GGA-PBEsol predicts that the (11-20) surface of HfLiGa [P-6m2] (8.8 Å film) (remark: doubtful: it includes the strain energy of another functional's geometry) has a surface formation energy of 1.62 J/m².

GGA-PBE gives Si substituting for C (site 3 of 3) in Ta2Nb4C3N3 [P3m1] (16.7% Si) an electronic density of states near the Fermi level (within about 0.4 eV) of 0.429 states/eV per atom.